a search for hops corrected in HSE06 (with a learned potential, which alone relaxed some or all structures) gives Al2MoO6 (P42/mnm) (ion: O, by: vacancy, directions: 1) a HSE06 migration energy for vacancy-mediated O diffusion along the most favorable pathway of 1.11 eV.

a search for hops corrected in HSE06 (with a learned potential, which alone relaxed some or all structures) predicts that Ni4Nb2O9 (Pbcn) (remark: here with no correction for the supercell's size) has a HSE06 migration energy for vacancy-mediated O diffusion along the most favorable pathway of 1.90 eV.

a search for hops corrected in HSE06 (with a learned potential, which alone relaxed some or all structures) predicts that inverse spinel CuGa2O4 (Imma) (ion: O, by: vacancy, directions: 1) has a HSE06 migration energy for vacancy-mediated O diffusion along the most favorable pathway of 0.99 eV.

HSE06 (on a learned potential's structures, which DFT didn't relax again where its forces were small, with any size correction from that potential's own relaxations, and in HSE06's lattice) predicts that Mg2O3V (P-3m1) has a HSE06 migration energy for vacancy-mediated O diffusion along the most favorable pathway of 3.46 eV.

a search for hops corrected in HSE06 (with a learned potential, which alone relaxed some or all structures) gives anatase O2Ti (I41/amd) (ion: O, by: vacancy, directions: 1) a HSE06 migration energy for vacancy-mediated O diffusion along the most favorable pathway of 0.02 eV.

HSE06 (on a learned potential's structures, which DFT didn't relax again where its forces were small, with any size correction from that potential's own relaxations, and in HSE06's lattice) predicts that rhombohedral La2MnNiO6 (remark: here with no correction for the supercell's size) has a HSE06 migration energy for vacancy-mediated O diffusion along the most favorable pathway of 0.93 eV.